First-principles data

[r²SCAN] LaAgZnAs2 (P2/m, #10): magnetic moment per atom = 0.00 μB per atom
[r²SCAN] ZrTa2C3 (P-3m1): magnetic moment per atom = 0.00 μB per atom
[r²SCAN] Ag2PdO2 (Immm, #71): magnetic moment per atom = 0.00 μB per atom
[r²SCAN+rVV10] Cd(NH2)I (Pmma, #51): magnetic moment per atom = 0.00 μB per atom
[r²SCAN] Bi2Cu4O5 (Pnna): magnetic moment per atom = 0.00 μB per atom
[r²SCAN] Sr2Ni3Si2 (Pmma, #51): magnetic moment per atom = 0.00 μB per atom
[r²SCAN] Sr6Ga3O (Cmc21, #36): magnetic moment per atom = 0.00 μB per atom
[r²SCAN] PtCu3 (Pm-3m): magnetic moment per atom = 0.00 μB per atom
[r²SCAN+U] LiNi2O4 (P4332, #212): magnetic moment per atom = 0.00 μB per atom
[r²SCAN] Cu2InSe2S (Cmc21, #36): magnetic moment per atom = 0.00 μB per atom
[r²SCAN] BiInO4 (Cmmm): magnetic moment per atom = 0.00 μB per atom
[PBEsol] HfZrC (Imma, #74): magnetic moment per atom = 0.00 μB per atom